DFT results

oxygen at an interfacial interstitial position in the ScSi(010)/Si(001) contact, 1.69×10¹⁴ atoms/cm² | DFT (r2SCAN) (remark: the Fermi level reaches a band edge; an idealized interface; this method failed its lab check) | barrier height for electrons (ΦB,n): -0.02 eV | valence-band Schottky barrier: 0.80 eV
diamond(001)/Nb₃Au₂ interface | r2SCAN with HSE06 band edges (remark: this method failed its lab check) | electron injection barrier: 4.02 eV | hole injection barrier: 1.27 eV
InGaAs₂(110)/Mo₃Si interface | r2SCAN with HSE06 band edges (remark: this method failed a lab check: a barrier's change between two contacts on one III–V crystal; this method failed a lab check: a barrier's change between two nitrides or other such compounds on Si or Ge) | electron injection barrier: -0.16 eV | hole injection barrier: 0.68 eV
β-Ga₂O₃(100)/TiB₂ interface | r2SCAN with HSE06 band edges (remark: this method failed its lab check) | electron injection barrier: 0.18 eV | hole injection barrier: 4.01 eV
TaO₂(101) on a ScPtSb(110) substrate | r2SCAN+rVV10 with HSE06 band edges (remark: this method failed a lab check: a barrier's change between two metals on one substrate) | electron injection barrier: 1.01 eV | hole injection barrier: -0.23 eV
NbP(001) on a cubic GaN(110) substrate | r2SCAN+rVV10 with HSE06 band edges (remark: this method failed a lab check: a barrier's change between two metals on one substrate) | electron injection barrier: 0.94 eV | hole injection barrier: 2.07 eV
Zr₅Te₄(100) on a FeSi(110) substrate | r2SCAN+rVV10 with HSE06 band edges (remark: this method failed a lab check: a barrier's change between two metals on one substrate) | electron injection barrier: 0.77 eV | hole injection barrier: 0.68 eV
Ir(111) on a Sr₃V₂O₈(0001) substrate | r2SCAN+rVV10 with HSE06 band edges (remark: this method failed a lab check: a barrier's change between two metals on one substrate) | electron injection barrier: 1.66 eV | hole injection barrier: 3.58 eV